Crystal & Space group & Case & Theory & Remark & Result \\
\hline
PbGe$_2$Si$_5$ & Fmm2 & - & r2SCAN meta-GGA & - & electron effective mass 0.24 m0 \\
Sn4Si3Ge & P3m1 & - & HSE06 hybrid DFT & - & calculated bandgap 0.67 eV \\
RhIrMo$_2$ & Pmm2 & neutral molybdenum antisite on the rhodium site, 32-site supercell, all Δμ = 0 relative to the elemental phases & r²SCAN+SOC & - & formation energy E$_f$ 1.53 eV \\
VW$_3$S$_4$Se$_4$ & P3m1 & neutral tungsten vacancy (next to 6 Se), 36-site supercell, all Δμ = 0 relative to the elemental phases & rVV10 & - & formation energy E$_f$ 4.20 eV \\
Zn$_3$Hg$_2$Se$_3$Te$_2$ & Cm & indium dopant on a zinc site (site 1 of 3), sublattice concentration 1/9 & r2SCAN meta-GGA & - & cell length a 14.34 Å; unit-cell parameter b 4.285 Å; lattice parameter c 10.53 Å; mean distance between the dopant and its 4 nearest neighbours 2.764 Å; per-atom volume change ΔV/V$_0$ 2.716 % \\
PtRh$_3$Mn & P2$_1$/m & (010) slab, slab thickness = 5.7 Å & DFT (PBEsol) & not the ground state & electronic density of states near the Fermi level (within about 0.2 eV) 1.437 states/eV per atom; spin polarization ratio near the Fermi energy 13.95 %; largest on-site spin moment 3.696 Bohr magnetons \\
Ga$_2$MnO$_4$ & C2/m & (110) slab, slab thickness = 8.6 Å & r2SCAN meta-GGA & not the ground state & net spin moment 0.71 Bohr magnetons per atom \\
YH$_2$Cl & P6/mmm & neutral interstitial yttrium, 32-site supercell, all Δμ = 0 relative to the elemental phases & r2SCAN meta-GGA & - & formation energy E$_f$ 1.04 eV \\